Calculated properties

We ran r²SCAN ΔSCF on r²SCAN+rVV10 geometries on an O atom (in C6H20HfN3O3Sn; bonded to H and Hf; one of 2 alike) of the adsorbed product of the step Hf-O-H* + Sn(NMe2)4 → Hf-O-Sn(NMe2)3* + HNMe2 (earlier: HfCl4 binds at O-H and loses Cl as HCl, then H2O replaces the grafted group's Cl with OH, releasing HCl (three times)) on OH-terminated α-cristobalite SiO2(101) bearing 4.9 single Si–OH groups per square nanometer (coverage 0.61 per nm²) (remark: its lab check passed, but had no case like this; the product may have lower forms) and found that its O 1s core-electron binding energy (CEBE) from the adsorbate-free substrate's vacuum level on a scale anchored to one measured line is 537.41 eV, its O 1s core-level shift with respect to the substrate line is -0.57 eV, its initial-state component of the O 1s binding energy shift with respect to the substrate line is -0.51 eV and its final-state contribution to the O 1s core-level shift relative to the substrate peak is -0.06 eV.